Calculated properties

formula; symmetry; system; experimental value; functional; remark; result
CuAsSe2; Pna21; (100) surface, 7.6 Å film; -; HSE06 hybrid DFT; -; E_surf 0.09 J m⁻²
ScIrGa2; -; slab cut parallel to the (110) plane, thickness: approx. 8 Å, indexing: ordered cell, substitution: Y for outermost Sc; -; mBEEF; -; calculated band gap 0.00 eV
tetragonal Ag3Hg2In3Se8; No. 81; -; -; HSE06 hybrid DFT; -; electron effective mass 0.07 m_e
4H-CdBr2; -; isolated sheet, layer count 1; bulk CdBr2 (R-3m): band gap 4.5 eV; HSE12s; -; calculated minimum vertical band gap 4.671 eV
trigonal Nb12Ga6BC5; No. 162; -; -; r2SCAN meta-GGA; -; formation energy per atom -0.63 eV per atom
Zr6Ga2Al; P-62m; -; -; r2SCAN meta-GGA; -; mean density of states in a window of roughly ±0.2 eV centred on EF 1.081 states/eV per atom
monoclinic TiSn2PtS8; No. 10; neutral sulfur vacancy (VS) (next to 1 Pt and 2 Sn), pure-element reservoirs, 24-atom supercell; -; rev-vdW-DF2; doubtful: it includes the strain energy of another functional's geometry; formation energy 1.86 eV
φ-AgIn2; -; indium-site gold (AuIn), sublattice concentration 1/16; -; v2-sregTM; -; mean density of states in a window of roughly ±0.4 eV centred on EF 0.382 states/eV per atom
tetragonal Ta2RuPt(100) surface; No. 139; slab thickness = 8.1 Å; -; r2SCAN meta-GGA; -; E_surf 2.97 J m⁻²
tetragonal MgYSn2; No. 123; magnesium-site calcium (CaMg), sublattice concentration 1/8; -; optB86b-vdW; doubtful: it includes the strain energy of another functional's geometry; substitutional energy -0.41 eV
monoclinic Hf2Ti4In3; No. 12; -; -; MS-B86bl; -; mean density of states in a window of roughly ±0.4 eV centred on EF 0.941 states/eV per atom
monoclinic AuCuSeS3; No. 11; -; -; DFT (PBEsol); -; formation energy per atom -0.10 eV per atom